Simulation summary

Within GGA-PBEsol, Ca2Hf3O8 [C2/m] (+1.5% [100]/[010] shear strain) is found to have a lowest optical phonon at the zone centre (negative if imaginary) of 86.16 cm⁻¹, a mean electronic relative permittivity of 3.903 and a long-wavelength refractive index (mean over directions) of 1.976. Within r²SCAN, BaMgAu2 [R-3m] is found to have a lowest optical phonon at the zone centre (negative if imaginary) of 67.85 cm⁻¹. ordered Cs0.5K0.5SbO2 [C2] was studied in GGA-PBEsol, where its lowest optical phonon at the zone centre (negative if imaginary) equals 50.54 cm⁻¹, its mean electronic relative permittivity equals 3.604 and its long-wavelength refractive index (mean over directions) equals 1.899. Within HSE, ordered In0.2Al0.8P [R3m] is found to have a lowest optical phonon at the zone centre (negative if imaginary) of 55.83 cm⁻¹. tetragonal Ru2Ge3 (+3% biaxial strain parallel to (001)) was studied in PET-OMat-S (machine-learned potential), where its lowest optical phonon at the zone centre (negative if imaginary) equals -38.53 cm⁻¹. Zr2TaSiC4 [P3m1] (+3% biaxial strain parallel to (11-20)) was studied in MACE-MPA-0 (machine-learned potential), where its lowest optical phonon at the zone centre (negative if imaginary) equals 58.17 cm⁻¹. K3LuBr6 [C2/m] was studied in GGA-PBEsol, where its lowest optical phonon at the zone centre (negative if imaginary) equals 10.68 cm⁻¹, its mean electronic relative permittivity equals 2.878 and its long-wavelength refractive index (mean over directions) equals 1.696. Within CHGNet 0.3.0 (machine-learned potential), CdHg2Mn2O5 [R3m] is found to have a lowest optical phonon at the zone centre (negative if imaginary) of 25.19 cm⁻¹.